- Rh(111) on CaCO3(10−14) (calcite structure): r2SCAN+rVV10 with HSE06 band edges n-type SBH 3.92 eV